Simulation summary

[r2SCAN+rVV10] MgCl₂(0001) (P3̄m1)/SnO₂(100) (P4₂/mnm): work of separation = 0.227 J/m², shortest distance across = 3.13 Å, interface dipole = -0.307 eV
[HSE06 with spin–orbit coupling] Al₀.₁₈₇₅In₀.₈₁₂₅P/InP₀.₆₂₅As₀.₃₇₅, coherently strained to (001)-oriented InP: electron barrier from the first layer into the second = -0.428 eV, hole barrier from the first layer into the second = -0.292 eV, calculated first layer's gap = 1.68 eV, calculated second layer's gap = 0.956 eV
[HSE06 with r2SCAN's spin-orbit shift] monolayer PtSSe stacked on monolayer PtTeS: calculated lower sheet's gap = 1.23 eV, calculated upper sheet's gap = 2.11 eV
[r2SCAN+rVV10] NaCl(100) (Fm3̄m)/TaON(111) (P2₁/c): work of separation = 0.430 J/m², shortest distance across = 2.34 Å, interface dipole = -0.941 eV